Simulation summary

Q: What does SCAN+rVV10 give for the (10-11) facet of Au1 Co2 Sn4 in R-3m, #166 (10.7 Å film)?
A: The density of states N(E) averaged over approximately E$_{F}$ ± 0.2 eV is 0.704 states/eV per atom.

Task: estimate the GGA-PBEsol result for the (1 0 0) facet of Au2 N1 Sr4 in I4/mmm, #139 (7.6 Å film).
Answer: density of states N(E) averaged over approximately E$_{F}$ ± 0.2 eV 0.596 states/eV per atom